Computed values

Q: What does r²SCAN give for a neutral Ni antisite on the Sb site (site 3 of 3) in MgLa₂Ni₃Sb₄ in P4̄m2, no. 115 (30-atom cell, from the pure elements)?
A: The defect formation energy is 2.26 eV.

Q: What does OFR2 give for Mg₂Ti₃AlS₈ in R3̄m, no. 166?
A: The density of states within about 0.4 eV of the Fermi level is 0.467 states/eV per atom, the spin polarisation near the Fermi level is 86.25 % and the largest spin moment on one atom is 0.808 μB.